DFT results

According to r²SCAN, Al5P3Sb2 [R3m] has an average volume per atom of 23.9 A^3/atom. According to DFT-LDA, ZrVSi [P4/nmm] has a formation enthalpy of -0.80 eV atom⁻¹. According to GGA-PBEsol, AlNbO₆Pb₂ [No. 25] has an aggregate shear-wave velocity V_S of 3.234 km s⁻¹ and a Θ_D (elastic) of 465.6 K. At the HSE level, NiSbSn [No. 166] (remark: doubtful: it includes the strain energy of another functional's geometry) shows a formation enthalpy of -0.12 eV atom⁻¹. At the GGA-PBEsol level, I₆K₂RbY [No. 148] (remark: doubtful) shows a conduction-band effective mass of 2.60 mₑ. According to GGA-PBEsol, BaSrGa [F-43m] has an average volume per atom of 40.1 A^3/atom. At the optPBE-vdW level, As₂BiSb [No. 160] shows a lowest zone-center optical phonon frequency (negative if imaginary) of 37.25 1/cm. At the HSE level, CdF₆RbSc [No. 149] shows a formation enthalpy of -3.29 eV atom⁻¹. According to r2SCAN+D3(BJ), HfSnS4 [P-3m1] (+1% biaxial strain in the (0001) plane) has a perpendicular strain ε_⊥ along the (0001) normal of -0.572 %. According to r²SCAN, Heusler AlCo₂Ta (ε_[110] = -1.5%, uniaxial) has a lowest zone-center optical phonon frequency (negative if imaginary) of 202.6 1/cm. At the LAK level, P₂Pd₂Y [No. 123] shows an average volume per atom of 17.2 A^3/atom. At the GGA-PBEsol level, HfMoCo4 [F-43m] shows a formation enthalpy of -0.16 eV atom⁻¹. According to r2SCAN+rVV10, Y4GaSi3 [Cm] has a density of states within about 0.2 eV of the Fermi energy of 0.550 states/eV per atom. At the HSE level, AgAsCuO₄ [No. 82] (+4.5% shear deformation between [100] and [001]) shows a largest local spin magnetic moment μ_spin of 0.788 Bohr magnetons, a strain energy per atom of 1.773 meV per atom and a shear component of the stress tensor of 0.872 GPa. At the HISS level, C₂N₂NbTi₃ [No. 139] shows an average volume per atom of 9.8 A^3/atom. At the r²SCAN level, Cd₃Se₃TeZn [No. 8] shows an average volume per atom of 28.7 A^3/atom. At the GGA-PBEsol level, ordered In₂.₅Ga₀.₅S₄ [No. 82] (+2% strain along [110], no Poisson relaxation) shows a lowest zone-center optical phonon frequency (negative if imaginary) of 25.18 1/cm. According to DFT-LDA, LaLi₂NaP₂ [No. 164] has a Θ_D (elastic) of 453.5 K. According to PET-OMat-S (machine-learned potential), AlB₇N₈ [No. 156] (+1% (0001) biaxial strain, out-of-plane dimension fixed) has a strain energy per atom of 3.535 meV per atom and a mean in-plane stress σ_∥ (positive = tensile) of 8.462 GPa. According to r²SCAN, Br₂CaZn [No. 166] (same cell size and shape as CaHgBr₂) has a mean nearest-neighbour (NN) spacing of 3.179 Å and a mean distance between the zinc site and the 12 closest atoms of 4.118 Å. At the r2SCAN+D3(BJ) level, PtS₆SnTi [No. 156] (same cell size and shape as HfSnPtS₆) shows a lowest zone-center optical phonon frequency (negative if imaginary) of 20.41 1/cm. At the optB88-vdW level, Hf₃N₃Ti [No. 160] shows a density of states within about 0.2 eV of the Fermi energy of 0.680 states/eV per atom. At the r2SCAN+rVV10 level, ReRh₂ [No. 71] shows a formation enthalpy of -0.14 eV atom⁻¹. According to r²SCAN, Cu₂LaMg [No. 194] has an electrical resistivity at 300 K of 35.3 μΩ·cm.